Computed values

At the PET-MAD-S 1.6 (machine-learned potential) level, ScHfSn in P4/nmm shows a formation energy per atom of -0.55 eV per atom. According to MACE-MPA-0 (machine-learned potential), Se1 Sn1 Te1 Zn1 in I-4m2 has a formation energy per atom of -0.26 eV per atom. According to DFT (r2SCAN), B1 Ga4 N1 P4 in R3m has a formation energy per atom of -0.29 eV per atom. According to MACE-MPA-0 (machine-learned potential), In2CuCrS4 in Amm2 has a formation energy per atom of -0.40 eV per atom. According to MACE-MPA-0 (machine-learned potential), H1 La1 S1 in P-6m2 has a formation energy per atom of -1.61 eV per atom. At the DFT (r2SCAN) level, F11 O5 Sb7 in C2 (remark: doubtful: it includes the strain energy of another functional's geometry) shows a formation energy per atom of -2.13 eV per atom. At the DFT (r2SCAN) level, Al4 As3 Ga1 N2 in I-4m2 shows a formation energy per atom of -0.56 eV per atom. At the hybrid DFT (HSE06) level, Ba1 Sn2 Sr1 Zn2 in P-3m1 (remark: doubtful: it includes the strain energy of another functional's geometry) shows a formation energy per atom of -0.59 eV per atom. At the vdW-DF-C09 level, Ba4 Sb1 Se8 Y1 in Cmmm (remark: doubtful: it includes the strain energy of another functional's geometry) shows a formation energy per atom of -1.58 eV per atom. At the DFT-PBEsol level, Ga1 In1 Ta4 in C2/m shows a formation energy per atom of 0.00 eV per atom. At the DFT (r2SCAN) level, C1 Fe2 La2 Si2 in C2/m shows a formation energy per atom of -0.52 eV per atom. According to RPA@r2SCAN, Cr1 F6 V1 in R-3 has a formation energy per atom of -2.95 eV per atom. According to PET-OMat-S (machine-learned potential), Al4 Co1 Ir1 Ni2 in Fmmm has a formation energy per atom of -0.69 eV per atom. At the hybrid DFT (HSE06) level, Hf2 S1 Se1 in P-3m1 (remark: doubtful: it includes the strain energy of another functional's geometry) shows a formation energy per atom of -1.36 eV per atom. According to DFT (r2SCAN), As1 P2 Pb2 Sb1 Zn2 in P1 has a formation energy per atom of -0.06 eV per atom. According to DFT-PBEsol, MnNiF6 in R-3 has a formation energy per atom of -2.09 eV per atom.